DFT results

r2SCAN+rVV10 gives a surface Ge atom (bonded to 3 Ge, and to Cl of the adsorbate; 0.5 Å below the adsorbate-free surface's top heavy atom) beside reacted SiHCl3 (split into Cl2HSi (on Ge) and Cl (on Ge)) on clean Ge(100)-p(2×2) surface with asymmetric dimers (at a coverage of 0.78/nm²) (remark: other products may be lower) a shortest bond length Ge-Ge of 2.46 Å, a longest bond length Ge-Ge of 2.51 Å and a bond length Ge-Cl (to the adsorbate) of 2.20 Å.